With HSE, we obtain for Li2CdGeO4 (Pmn21) a calculated smallest valence-to-conduction band separation at the same k-point of 4.36 eV.